1. AuO4PdRb2 (Amm2, orthorhombic): r2SCAN mean atomic volume 21.4 Å³ per atom
2. Au10In2Sr (Fmmm, orthorhombic): r2SCAN mean atomic volume 20.2 Å³ per atom
3. CuIn2LiSe4 (I-4, tetragonal): r2SCAN+rVV10 mean atomic volume 24.9 Å³ per atom
4. Cu2MgPt (I-4m2, tetragonal): r2SCAN mean atomic volume 13.7 Å³ per atom
5. CsF6GeV (P1, triclinic): r2SCAN+U mean atomic volume 18.8 Å³ per atom
6. KRhS3U (Cmcm, orthorhombic): r2SCAN mean atomic volume 22.9 Å³ per atom
7. CaMg4Sn3 (P4/mmm): r2SCAN mean atomic volume 26.6 Å³ per atom
8. Na3MgIr2O6 (C2/m): r2SCAN mean atomic volume 10.7 Å³ per atom
9. O7Y2Zr2 (C2/m, monoclinic): r2SCAN mean atomic volume 16.3 Å³ per atom
10. C11H12O3 (P21): r2SCAN+rVV10 mean atomic volume 8.5 Å³ per atom
11. CGeSc3 (Pm-3m, cubic): r2SCAN mean atomic volume 17.4 Å³ per atom
12. SrScPt2 (R-3m): r2SCAN mean atomic volume 23.7 Å³ per atom